Calculated properties

compound  symmetry  case  method  result
Sr3Pt7Zn2  C2/m  In substituting for Zn, 1 in 6  r2SCAN+rVV10  DOS within ~0.4 eV of E$_F$ 0.433 states/eV per atom
NiCu$_4$  I4/m, No. 87  -  PBEsol+DMFT  largest local d moment surviving at long times in the paramagnet 0.128 μ_B; instantaneous d-shell moment (maximum over sites) 0.959 μ_B; QP mass enhancement 1.341